Computed values

Q: What does r2SCAN+rVV10 give for SrIrIn2 (Cmcm)?
A: The rigidity modulus is 29 GPa and the tensile modulus is 75 GPa.